HSE06-D3(BJ) on r²SCAN+rVV10 geometries gives one HF molecule on free-standing monolayer h-BN with a triangular nine-atom hole (six B and three N) whose 9 rim atoms each carry one H (in its physisorption well on the way in) a theoretical E_g at Γ (96-atom periodic sheet) of 5.47 eV.
HSE06-D3(BJ) on r²SCAN+rVV10 geometries gives one He atom on free-standing pristine monolayer 1H-WS2 (in its well within the opening) a theoretical E_g at Γ (81-atom periodic sheet) of 1.35 eV.